PBEsol run on ordered Ga₀.₅Al₁.₅BN₃ [Cm], neutral nitrogen monovacancy (site 6 of 6), simulation box of 36 atoms finished: net spin moment of the cell = 0.999 μB, largest spin moment on one atom = 0.188 μB
PBEsol run on AlGa₅N₆ [P3m1], oxygen at the nitrogen position (site 6 of 6), x_O = 5.56% finished: lattice constant a = 3.179 Å, lattice constant c = 15.55 Å, mean distance from the doped site to its 4 nearest neighbours = 2.018 Å, change in volume per atom = 1.174 %
MACE-MPA-0 (machine-learned potential) run on MnZnO2 [P-6m2] (remark: not the ground state) finished: volume = 12.7 Å³ per atom
PET-OMat-S (machine-learned potential) run on Ge3Sn3N8 [Pm] finished: highest zone-centre vibration of the computed cell = 826.7 cm⁻¹